Formula & Space group & System & Functional & Formation energy per atom [eV atom⁻¹] \\
\hline
RbKH2I4 & I422 & ordering with I422 symmetry, 33% of pairs unlike & GGA-PBEsol & -0.92 \\